crystal  space group  functional  result
orthorhombic FeIr3Zn2  Cmmm  r2SCAN  DOS(EF) 0.30 per eV per atom
orthorhombic Ta5Mn6Al  Immm  r2SCAN  main component Vzz of the EFG tensor at Al 0.30 ×10²¹ V/m²; Al quadrupolar asymmetry parameter ηQ 0.09; Al quadrupolar coupling constant CQ (absolute value) 1.05 MHz; highest nuclear quadrupole resonance frequency of aluminum 0.314 MHz
tetragonal Hf2Ga3  P4/m  r2SCAN  interband part of Im ε(ω) at a photon energy of 0.5 eV 59; interband part of Im ε(ω) at a photon energy of 0.75 eV 49; interband part of Im ε(ω) at a photon energy of 1 eV 34; interband part of Im ε(ω) at a photon energy of 1.25 eV 24; interband part of Im ε(ω) at a photon energy of 1.5 eV 23; interband part of Im ε(ω) at a photon energy of 2 eV 22
monoclinic Ca2C2H  C2/c  r2SCAN  L* value 44; color coordinate a* -8; CIE b* 7; CIELAB chroma C* 10